Computed values

When Cu(111) slab, initially bare, with S surface coverage of 13.7 atoms per square nanometre (0.66 nm^2 surface supercell) is calculated with r²SCAN+rVV10 (remark: a rebuilt layer, which a real surface needn't reach), the average Bader charge before modification on lifted surface Cu bonded to 2 added S is -0.03 e, the mean Bader charge on the modified surface, lifted Cu bonded to 2 added S is 0.40 e, the avg. d(Cu–Cu) of intact backbonds before modification (lifted surface Cu bound to 2 added S) is 2.518 Å and the mean interatomic distance r(Cu–Cu) in the intact back bonds once the surface is modified, for a lifted surface Cu with 2 added S attached is 2.628 Å.